Simulation summary

* CaI2O6 [P-3]: r²SCAN+rVV10 crystallographic density Dx 4.92 g/cm³, E_hull (compound itself excluded from the hull) 40 meV/atom, E_coh 3.61 eV/atom [experiment: CaI2O6 (lautarite, P21/c): density 4.519 g/cm³]